DFT results

When CdZnO₂ (No. 156) (biaxially strained by -2.25% in the (0001) plane) is calculated with PBE, the lattice constant a is 3.338 Å, the lattice constant c is 17.48 Å, the density is 6.198 g/cm³, the mean distance to the nearest neighbour is 2.046 Å, the shortest distance from O to its first shell of neighbours is 1.954 Å and the longest distance from O to its first shell of neighbours is 2.205 Å.